AsPO4 [Pnma]
functional: r2SCAN+rVV10
electric field gradient V_zz at As: -24.4 ×10²¹ V/m²
asymmetry parameter of the electric field gradient at As: 0.02
size of the As NMR quadrupolar coupling C_Q: 183 MHz
highest pure quadrupole resonance frequency of arsenic: 91.6 MHz
electric field gradient V_zz at P: -5.26 ×10²¹ V/m²
asymmetry parameter of the electric field gradient at P: 0.30

Li3RaSb2 [C2/m]
functional: r2SCAN+rVV10
electric field gradient V_zz at Ra: -4.51 ×10²¹ V/m²
asymmetry parameter of the electric field gradient at Ra: 0.89

Hf3Rh2Pd2 [C2/m]
functional: DFT (r2SCAN)
electric field gradient V_zz at Rh: -7.58 ×10²¹ V/m²
asymmetry parameter of the electric field gradient at Rh: 0.60
electric field gradient V_zz at Pd: -1.21 ×10²¹ V/m²
asymmetry parameter of the electric field gradient at Pd: 0.68
size of the Pd NMR quadrupolar coupling C_Q: 19.3 MHz
highest pure quadrupole resonance frequency of palladium: 5.38 MHz

Tl2Ra2Ca3Cu4O12 [I4/mmm]
functional: r2SCAN+U
electric field gradient V_zz at Tl: -74.1 ×10²¹ V/m²
asymmetry parameter of the electric field gradient at Tl: 0.00
electric field gradient V_zz at Ra: -7.60 ×10²¹ V/m²
asymmetry parameter of the electric field gradient at Ra: 0.00